DFT results

Ga₃Al₂N₂P₃ [#8], neutral Ga-site vacancy (site 1 of 3), 30-atom cell, from the pure elements
functional: HSE06 hybrid DFT
remark: doubtful: it includes the strain energy of another functional's geometry
formation energy E_f: 3.96 eV

InGa5Sb6 [R3], neutral Sb vacancy (site 2 of 4), 24-atom cell, from the pure elements
functional: HSE06 hybrid DFT
remark: doubtful: it includes the strain energy of another functional's geometry
formation energy E_f: 3.54 eV

MgZnSSe [#160]
functional: vdW-DF-cx
computed lowest direct band-gap energy E_dir: 2.128 eV

intermetallic RhSn₂ [#140], Ge replacing Sn, 1 in 16
functional: HSE06 hybrid DFT
remark: doubtful: it includes the strain energy of another functional's geometry
energy of substitution: 0.39 eV

intermetallic Ti₃CuZn₂ [#123], (110) face, 3.9 Å film
functional: r2SCAN meta-GGA
E_vac − E_F: 3.84 eV

cadmium zinc telluride (Cd₂Zn₅Te₇) [#160], neutral Cd-site vacancy (site 1 of 2), 42-atom cell
functional: r2SCAN+SOC
computed widest gap in the density of states around E_F: 0.832 eV
computed electronic gap between occupied and empty levels: 0.000 eV

silver aluminum fluoride (Ag₂AlF₅) [#71], (010) face, 14.0 Å film
functional: SOGGA
computed lowest direct band-gap energy E_dir: 1.196 eV

intermetallic ZrV₄Mo [#216], Nb replacing vanadium, 1 in 16
functional: GGA-PBEsol
electronic density of states near the Fermi level (within about 0.4 eV): 1.210 states/eV per atom

MgCu2SnSe4 [Pmn21]
functional: r2SCAN meta-GGA
remark: doubtful: the gap is so narrow that the bands may be inverted
effective mass of electrons: 0.08 m0

Au2Ag3In2 [C2/m], (100) surface, 9.6 Å film
functional: HSE06 hybrid DFT
electronic density of states near the Fermi level (within about 0.2 eV): 0.274 states/eV per atom

intermetallic ZrV₂Ga₄ [#139], Ta replacing Zr, 1 in 4
functional: rev-vdW-DF2
remark: doubtful: it includes the strain energy of another functional's geometry
energy of substitution: 1.62 eV

intermetallic Zr₃Ag₅, (110)-oriented slab, about 7 Å thick, with Mg for the outermost Ag
functional: r2SCAN meta-GGA
electronic density of states near the Fermi level (within about 0.2 eV): 0.758 states/eV per atom

nickel sulfide (Ni₄S), (001)-oriented slab, about 10 Å thick
functional: rMS-RPBEl
electronic density of states near the Fermi level (within about 0.2 eV): 1.123 states/eV per atom

intermetallic Hf₂WGa₂ [#127], (100) face, 10.3 Å film
functional: DFT-LDA
computed band gap: 0.00 eV

hafnium zirconium sulfide (HfZr₃S₆) [#12]
functional: HSE06 hybrid DFT
remark: doubtful: it includes the strain energy of another functional's geometry
ΔH_f: -1.78 eV per atom

intermetallic Mg₃RhPt₂In₃ [#189], (101̄0) face, 13.3 Å film
functional: r2SCAN meta-GGA
electronic density of states near the Fermi level (within about 0.2 eV): 0.458 states/eV per atom